Q: What does r2SCAN+rVV10 give for the band of the bend of CH bonded to two C and Ru (mixed with the C-C stretch of CH bonded to two C and Ru; the highest in wavenumber of 5 such; 2 modes per cell) at the reacting site before the step O-Ru(C5H5)* + HCOOH → O-Ru(O2CH)* + CpH (earlier: RuCp2 binds at O-H and loses Cp as CpH) on α-cristobalite SiO2(101) with 4.9 single silanols per nm² (1.6 nm² cell) (remark: such values missed their lab check in r2SCAN+rVV10)?
A: The harmonic vibrational frequency of the band's lowest mode is 1407 1/cm and the highest harmonic frequency in the band is 1427 1/cm.

Task: estimate the r2SCAN+rVV10 result for a 3-atom Zn cluster on bare rutile TiO2(110) (lowest form found, unreacted with the surface) (remark: this method missed its lab check; depends on the slab's thickness; the flat form isn't level).
Answer: binding energy per atom relative to isolated adatoms (positive = bound) 0.72 eV, dissociation energy for loss of one atom as an isolated adatom 1.14 eV, energy per metal atom referenced to the bulk phase of the metal 0.58 eV and per-atom atomisation energy of the adsorbed cluster into gas-phase atoms, leaving the clean slab 1.11 eV